Simulation summary

DFT-r2SCAN run on Y2Ru2Zn15 in #166 finished: free-carrier plasma energy without interband screening = 2.74 eV, minimum unscreened plasma energy over polarizations = 2.46 eV, lowest plasmon excitation energy = 14.09 eV, Q_LSP (−ε′/ε″) at 633 nm = 0.34, solar energy absorption of an opaque layer = 34 %, VLT (10 nm film) = 21 %
DFT-r2SCAN run on Hf4AuZn3 in #25 finished: free-carrier plasma energy without interband screening = 3.87 eV, minimum unscreened plasma energy over polarizations = 2.15 eV, lowest plasmon excitation energy = 15.02 eV, Q_LSP (−ε′/ε″) at 633 nm = 0.21, solar energy absorption of an opaque layer = 44 %, VLT (10 nm film) = 36 %
r2SCAN+rVV10 run on Sr2La4Sb3N2 in #139 finished: free-carrier plasma energy without interband screening = 1.79 eV, minimum unscreened plasma energy over polarizations = 0.28 eV, lowest plasmon excitation energy = 0.74 eV, optical transparency window width ΔE above the plasmon = 0.49 eV, solar energy absorption of an opaque layer = 68 %, VLT (10 nm film) = 51 %
DFT-r2SCAN run on LaCoRh2B in P4/mmm finished: free-carrier plasma energy without interband screening = 3.50 eV, minimum unscreened plasma energy over polarizations = 3.40 eV, lowest plasmon excitation energy = 13.49 eV, solar energy absorption of an opaque layer = 49 %, VLT (10 nm film) = 18 %, spectral width of the hyperbolic regime = 0.00 eV
DFT-r2SCAN run on Mg2Ag2In in #15 finished: free-carrier plasma energy without interband screening = 6.39 eV, minimum unscreened plasma energy over polarizations = 5.90 eV, lowest plasmon excitation energy = 10.85 eV, Q_LSP (−ε′/ε″) at 633 nm = 0.45, solar energy absorption of an opaque layer = 27 %, VLT (10 nm film) = 14 %
DFT-r2SCAN run on La3NiPt2Zn3 in #189 finished: free-carrier plasma energy without interband screening = 3.67 eV, minimum unscreened plasma energy over polarizations = 3.13 eV, lowest plasmon excitation energy = 12.81 eV, Q_LSP (−ε′/ε″) at 633 nm = 0.35, solar energy absorption of an opaque layer = 39 %, VLT (10 nm film) = 30 %
DFT-r2SCAN run on niobium monosulfide (NbS) in #109 finished: free-carrier plasma energy without interband screening = 4.90 eV, minimum unscreened plasma energy over polarizations = 3.86 eV, lowest plasmon excitation energy = 22.01 eV, solar energy absorption of an opaque layer = 42 %, VLT (10 nm film) = 22 %, spectral width of the hyperbolic regime = 0.00 eV
DFT-r2SCAN run on VMoNi in #129 finished: free-carrier plasma energy without interband screening = 4.44 eV, minimum unscreened plasma energy over polarizations = 4.21 eV, lowest plasmon excitation energy = 12.47 eV, solar energy absorption of an opaque layer = 35 %, VLT (10 nm film) = 10 %, spectral width of the hyperbolic regime = 0.00 eV